Calculated properties

BGeMnO5 [P2_1/c, No. 14] by r2SCAN+U -> mass per unit volume 4.97 g/cm3, energy above the lowest-energy combination of other phases 22 meV atom⁻¹
cubic Laves phase Al2La [Fd-3m, No. 227] by r2SCAN meta-GGA -> net magnetic moment μ 0.00 μ_B/atom
SrAg3GaSe4 [P-42m] by r2SCAN meta-GGA -> ΔE_f -0.77 eV/atom
Mg3Mn2O5 [R-3m, No. 166] by r2SCAN+U -> modulus of rigidity 101 GPa, elastic modulus 250 GPa
CrIrSi2 [Pm-3m, No. 221] by r2SCAN meta-GGA -> mass per unit volume 10.29 g/cm3, energy above the lowest-energy combination of other phases 284 meV atom⁻¹, E_coh per atom 5.24 eV/atom, N(E_F) 0.23 per eV per atom
cristobalite-type BAsO4 [I-4], (112) surface by r2SCAN+rVV10 -> specific surface energy 0.94 J/m2
BiIr2O7 [Imma, No. 74] by r2SCAN+rVV10 (remark: the magnetic order is undecided) -> maximum on-site magnetic moment 0.21 Bohr magnetons, magnetic polarization J 0.00 T, magnitude of the spin polarisation of the Fermi-level density of states 0.00 %, energy of the lowest non-ferromagnetic order relative to the ferromagnetic state -3 meV per magnetic atom
Ba2Pd [P-3m1, No. 164] by optB86b-vdW -> theoretical energy gap 0.00 eV
As3Pd5 [Pmmn, No. 59] by r2SCAN+rVV10 -> mean atomic volume 16.2 Å^3/atom
MgGa2O2 [P21/m] by r2SCAN meta-GGA -> net magnetic moment μ 0.00 μ_B/atom
AuFePd2 [I4/mmm, No. 139], (111) face by r2SCAN meta-GGA -> WF 4.59 eV
GaHg5OP2 [P4/nmm, No. 129] by r2SCAN+rVV10 -> net magnetic moment μ 0.00 μ_B/atom
CuFeLi2O4 [I-4m2, No. 119] by r2SCAN+U -> net magnetic moment μ 0.00 μ_B/atom
AlB2O6Sc [R-3, No. 148] by AFQMC on the volume (with the RPA's size correction) -> AFQMC equilibrium volume 8.92 Å^3/atom, relative change in cell volume on going from DFT to auxiliary-field QMC 0.0 %, bulk modulus from auxiliary-field quantum Monte Carlo 187 GPa
AlHfLiPt [P6_3mc, No. 186] by r2SCAN meta-GGA -> net magnetic moment μ 0.00 μ_B/atom
BCoNi [Ima2, No. 46] by r2SCAN meta-GGA -> maximum on-site magnetic moment 1.39 Bohr magnetons, magnetic polarization J 0.00 T, magnitude of the spin polarisation of the Fermi-level density of states 0.00 %, energy of the lowest non-ferromagnetic order relative to the ferromagnetic state -15 meV per magnetic atom
Mn13O24P2 [I-4c2, No. 120] by r2SCAN+U -> maximum on-site magnetic moment 4.26 Bohr magnetons, magnetic polarization J 1.48 T, energy of the lowest non-ferromagnetic order relative to the ferromagnetic state 11 meV per magnetic atom
Li3FeN2 [Pmma] by HSE06 hybrid DFT -> theoretical direct band gap 3.06 eV
LaPrAl2O6 [I-42m] by r2SCAN meta-GGA -> mass per unit volume 6.60 g/cm3, energy above the lowest-energy combination of other phases 1 meV atom⁻¹
CuHgO2 [P2_1/c, No. 14] by r2SCAN+U -> modulus of rigidity 30 GPa, elastic modulus 80 GPa
BaGe2O4 [Cmmm, No. 65] by r2SCAN meta-GGA -> mass per unit volume 5.14 g/cm3, energy above the lowest-energy combination of other phases 349 meV atom⁻¹, E_coh per atom 4.86 eV/atom, N(E_F) 0.10 per eV per atom
CuMnO4Y [P2/m, No. 10] by r2SCAN+U -> ΔE_f -2.36 eV/atom
GeY4 [P-3m1, No. 164] by r2SCAN meta-GGA -> mass per unit volume 4.58 g/cm3, energy above the lowest-energy combination of other phases 254 meV atom⁻¹, E_coh per atom 4.31 eV/atom, N(E_F) 0.82 per eV per atom
Ba2CaRuSb3 [P1, No. 1], compare: mixture by RPBE -> volume calculated with the RPBE functional 34.61 Å^3/atom, formation energy computed using the RPBE functional -0.774 eV/atom
BeCoSi [P4/nmm, No. 129], (111) face by r2SCAN meta-GGA -> WF 4.86 eV
F8NbNi [C2/m, No. 12] by r2SCAN+U+rVV10 (remark: the magnetic order is undecided) -> net magnetic moment μ 0.00 μ_B/atom
Sn(OH)Br [P21/c] by r2SCAN+rVV10 -> mean atomic volume 21.8 Å^3/atom
Ga2Mo3O12 [I-42d, No. 122] by r2SCAN+U -> mean atomic volume 51.4 Å^3/atom
Al14Au9Sm2 [I4/mmm, No. 139], temperature: melting, phases: both by ab initio molecular dynamics (r2SCAN, at a learned potential's melting point) (remark: with its light atoms made heavier) -> average atomic diffusion coefficient in the melt at the calculated melting point (AIMD) 2.9 10⁻⁵ cm²/s
YPd15Sn4 [P4/mmm] by the RPA on formation and cohesion (on r2SCAN's orbitals) (remark: from white Sn) -> RPA formation energy -0.65 eV/atom
Mn6Nb3Si2Zr [P3m1, No. 156] by r2SCAN meta-GGA -> net magnetic moment μ 0.00 μ_B/atom
ordered Sc0.6In0.4N [Pnma, No. 62] by r2SCAN meta-GGA -> mass per unit volume 5.66 g/cm3, energy above the lowest-energy combination of other phases 189 meV atom⁻¹, E_coh per atom 5.24 eV/atom